{"formula": "Au7Nb", "sg": "Fm-3m", "xc": "WC", "remark": "doubtful: a missing or small moment may come from starting with too little spin, or none", "density of states N(E) averaged over approximately E_F ± 0.2 eV [states/eV per atom]": 1.146}
{"formula": "AlAuTi2", "sg": "I4/mmm", "case": "constrained to the Hf2AuAl lattice", "xc": "PBEsol", "density of states N(E) averaged over approximately E_F ± 0.2 eV [states/eV per atom]": 1.082, "Fermi velocity averaged over the Fermi surface [10⁵ m/s]": 2.858, "electron spin polarization in an energy window around E_F [%]": -8.17, "maximum site-projected spin moment [Bohr magnetons]": 0.511}
{"formula": "SnCuRuSc", "sg": "F-43m", "xc": "LAK", "density of states N(E) averaged over approximately E_F ± 0.2 eV [states/eV per atom]": 0.664, "Fermi velocity averaged over the Fermi surface [10⁵ m/s]": 4.439}
{"formula": "Al5NiMoTi", "sg": "P2", "xc": "HSE06", "density of states N(E) averaged over approximately E_F ± 0.2 eV [states/eV per atom]": 0.375}